DFT results

r²SCAN run on uranium borocarbide (UBC) in Cmcm finished: formation enthalpy = -0.52 eV atom⁻¹
r²SCAN run on RuLaN in P42/mmc finished: formation enthalpy = -0.82 eV atom⁻¹
r²SCAN run on BiKF4 in R-3m finished: formation enthalpy = -2.76 eV atom⁻¹
r²SCAN run on Sr2LuNbO6 in P21/c finished: formation enthalpy = -3.40 eV atom⁻¹
r²SCAN run on Sc2PdIn in Fm-3m finished: formation enthalpy = -0.67 eV atom⁻¹
r²SCAN run on ZnCuPd in Cmcm finished: formation enthalpy = -0.34 eV atom⁻¹
r²SCAN+rVV10 run on InI2F in Cmcm finished: formation enthalpy = -1.27 eV atom⁻¹
r²SCAN+rVV10 run on Y3CI4 in C2/m finished: formation enthalpy = -1.32 eV atom⁻¹
r²SCAN run on IrNbGe in Pnma finished: formation enthalpy = -0.59 eV atom⁻¹
r²SCAN run on K2CO2(CO3) in Amm2 finished: formation enthalpy = -1.65 eV atom⁻¹
r²SCAN run on RhAlO3 in R3c finished: formation enthalpy = -2.08 eV atom⁻¹
r²SCAN run on Sr4Zr3C10N20 in Pc finished: formation enthalpy = -0.77 eV atom⁻¹
r²SCAN run on AlInPd2 in Fm-3m finished: formation enthalpy = -0.67 eV atom⁻¹
r²SCAN run on Hf2NH2 in P-3m1 finished: formation enthalpy = -1.07 eV atom⁻¹
r²SCAN run on scheelite-type barium tungstate in I41/a finished: formation enthalpy = -2.88 eV atom⁻¹ [lab value: formation enthalpy -402 kcal/mol (298 K)]
r²SCAN+D4 run on MoZnO2Br4 in C2 finished: formation enthalpy = -1.28 eV atom⁻¹
HSE06 run on AlGaSb2 in I-42d finished: formation enthalpy = -0.27 eV atom⁻¹
r²SCAN+rVV10 run on half-Heusler PtTiSb finished: formation enthalpy = -0.72 eV atom⁻¹
r²SCAN run on Cd7SrP in I4mm finished: formation enthalpy = -0.22 eV atom⁻¹
r²SCAN+rVV10 run on Pb3RbO3F3 in R3 finished: formation enthalpy = -1.81 eV atom⁻¹
r²SCAN run on lead squarate (PbC4O4) in P4/mmm finished: formation enthalpy = -0.64 eV atom⁻¹
r²SCAN+D4 run on bismuth selenochloride (BiSeCl) in Pnma finished: formation enthalpy = -0.79 eV atom⁻¹
r²SCAN run on LuNiZn4 in P-6m2 finished: formation enthalpy = -0.35 eV atom⁻¹
r²SCAN run on barium-I finished: formation enthalpy = 0.00 eV atom⁻¹
r²SCANh run on InLiSi2As4 in I-4 finished: formation enthalpy = -0.34 eV atom⁻¹
r²SCAN run on GaNb12Ge2Te in Fm-3 finished: formation enthalpy = -0.29 eV atom⁻¹
r²SCAN+rVV10 run on ZrRb2Br2Cl4 in I4/m finished: formation enthalpy = -2.18 eV atom⁻¹
r²SCAN run on Zn3FeO4 in I-42m finished: formation enthalpy = -1.50 eV atom⁻¹
r²SCAN+rVV10 run on PbY2I2 in P-3m1 finished: formation enthalpy = -1.25 eV atom⁻¹
r²SCAN+rVV10 run on chromium germanium telluride (CrGeTe3) in R-3 finished: formation enthalpy = -0.30 eV atom⁻¹
HSE06 run on LiSbS2 in Cc finished: formation enthalpy = -0.70 eV atom⁻¹
r²SCAN run on Pd2BaAs4 in I4/mmm finished: formation enthalpy = -0.57 eV atom⁻¹